DFT results

With optB88-vdW, we obtain for Al4TiC4 (P-3m1, trigonal) (fixed Al4ZrC4 cell) a density of states within about 0.4 eV of the Fermi level of 0.153 states/eV per atom. Calculations on RuCoSn8 (I-4c2, tetragonal) with PBEsol yield a density of states within about 0.4 eV of the Fermi level of 0.410 states/eV per atom. With PBE, we obtain for Ta3AlC2 MAX phase (+2% axial strain in the [0001] direction) a density of states within about 0.4 eV of the Fermi level of 0.182 states/eV per atom. Calculations on ordered TiMoGe1.5Si2.5 (Amm2, orthorhombic) with revTPSS yield a density of states within about 0.4 eV of the Fermi level of 0.450 states/eV per atom. With vdW-DF-cx, we obtain for Sn3Ge5 (Pm) (at 1 GPa) a density of states within about 0.4 eV of the Fermi level of 0.079 states/eV per atom. With optB88-vdW, we obtain for Pb2Si6C7Ge (P3m1, trigonal) a density of states within about 0.4 eV of the Fermi level of 0.126 states/eV per atom. With r2SCAN, we obtain for HfZr2N3 (Cm, monoclinic) a density of states within about 0.4 eV of the Fermi level of 0.245 states/eV per atom. Calculations on Co2Si (Fm-3m, cubic) (spins antiparallel between neighbouring (001) planes) with r2SCAN (remark: doubtful) yield a density of states within about 0.4 eV of the Fermi level of 1.156 states/eV per atom. Calculations on FeCoB (Amm2, orthorhombic) with LAK yield a density of states within about 0.4 eV of the Fermi level of 0.576 states/eV per atom, a spin polarisation near the Fermi level of -46.49 % and a largest spin moment on one atom of 2.927 μB. With PW91, we obtain for TiW3Si8 (Immm, orthorhombic) (remark: doubtful: the average over energy may be far from the value at the Fermi level itself, and can even change the other way) a density of states within about 0.4 eV of the Fermi level of 0.260 states/eV per atom. With r2SCAN, we obtain for TiHf2NbO8 (C2/m, monoclinic) (remark: doubtful) a density of states within about 0.4 eV of the Fermi level of 0.230 states/eV per atom and a spin polarisation near the Fermi level of 68.14 %. Calculations on HfNb5N6 (C2/m) (+1.5% uniaxial strain along [100], other dimensions held) with PBE yield a density of states within about 0.4 eV of the Fermi level of 0.378 states/eV per atom, an energy relative to the unstrained cell of 3.628 meV/atom and a uniaxial stress, positive in tension of 6.815 GPa.